{"compound": "Si on C's site near the interface of nitrided SiO2 on the polar faces of 4H-SiC", "system": "3.8 Å into the 4H-SiC from interface 1, the Si face, (0001), of 4H-SiC against nitrided SiO2, at a site bonded to 4 Si", "method": "HSE06 hybrid DFT", "remark": "one site in one model", "total spin magnetic moment (q = 0) [μ_B]": 0.00, "nearest-neighbor distance of the Si atom, to Si, charge state 0 [Å]": 2.152, "net atomic charge on the Si atom from IAO population analysis, charge state 0 [e]": -0.24}
{"compound": "O vacancy with 2 of its neighboring O swapped for 2 N, near the a-HfO2/a-SiO2 interface", "system": "depth in a-HfO2 = 0.3 Å, relative to interface 1", "method": "HSE06 hybrid DFT", "remark": "one site in one model; involves a charge at which two N have bonded as N2 or its anion", "total spin magnetic moment (q = +3) [μ_B]": 1, "largest local magnetic moment by Hirshfeld analysis, on N, charge state +3 [μ_B]": 0.42}
{"compound": "a Si vacancy near the interface of HfO2/SiO2 on Si(110)", "system": "4.4 Å into the Si from interface 4, the lower (110) face of Si against SiO2, at a site bonded to 4 Si", "method": "HSE06 hybrid DFT", "remark": "one site in one model", "total spin magnetic moment (q = -1) [μ_B]": 1, "shortest Si···Si separation across the vacancy, charge state -1 [Å]": 2.70, "largest local magnetic moment by Hirshfeld analysis, on Si, charge state -1 [μ_B]": 0.41}